First-principles data

## KIn2ClBr2 [I4/mmm]
r2SCAN meta-GGA results
median optical excitation energy: 5.012 eV

## CrMoCN(11$\bar{2}$0) slab [P3m1], 5.6 Å thick layer
r2SCAN meta-GGA results
D(E) averaged from about 0.2 eV below to about 0.2 eV above E$_{F}$: 0.751 states/eV per atom